Simulation summary

gaseous Ru(CO)4(PH3) (name: tetracarbonyl(phosphine)ruthenium) was studied in B2GP-PLYP-D3(BJ)//ωB97X-D3(BJ) (remark: not checked against measurements), where its adiabatic electron affinity (the anion is in loosely held pieces) equals 0.73 eV and its anion vertical detachment energy (the anion is in loosely held pieces) equals 2.51 eV.